Computed values

compound  symmetry  system  functional  Fe–Sb nearest-neighbour bond length for charge 0 [angstrom]  Fe dopant offset from the lattice site at q = 0 [angstrom]
zinc-blende InSb  F-43m  Fe at the In position  r2SCAN+rVV10  2.62  0.07